DFT results

When an O atom (neighbours Ga at 1.85 Å (which has 4 O), Ga at 1.88 Å (3 O), Zn at 1.98 Å (4 O); 2.8 Å from the defect) at an O vacancy (charge +1; the missing O was bonded to 3 Ga; nearest metals Ga at 1.6 Å, Ga at 1.9 Å, Ga at 2.1 Å, Zn at 3.2 Å and Ga at 3.2 Å) in amorphous gallium zinc oxide with an atomic Ga:Zn ratio of 2:1 is calculated with DFT-r2SCAN (remark: not checked against measurements; a learned potential made the glass; this form is never the stable one in HSE06), the Fermi contact coupling A_iso of ¹⁷O is -60.4 MHz, the principal value of A(¹⁷O) with the smallest magnitude is -45.7 MHz, the principal ¹⁷O HFCC (middle in magnitude) is -46.0 MHz and the ¹⁷O HFC tensor principal value of greatest magnitude is -89.4 MHz. We ran DFT-r2SCAN on an O atom (neighbours Ga at 1.81 Å (which has 3 O), Zn at 1.95 Å (4 O), In at 2.03 Å (5 O); 2.79 Å from the defect) at an O vacancy (charge +1; the missing O was bonded to 2 Ga and 1 Zn; nearest metals Ga at 1.9 Å, Zn at 2.6 Å, Ga at 2.9 Å, Zn at 3.1 Å and Zn at 3.2 Å) in In-Ga-Zn oxide (amorphous, 1:1:2 metal atomic ratio) (remark: not checked against measurements; a learned potential made the glass; this form is never the stable one in HSE06) and found that its Fermi contact coupling A_iso of ¹⁷O is -49.8 MHz, its principal value of A(¹⁷O) with the smallest magnitude is -38.7 MHz, its principal ¹⁷O HFCC (middle in magnitude) is -39.2 MHz and its ¹⁷O HFC tensor principal value of greatest magnitude is -71.5 MHz.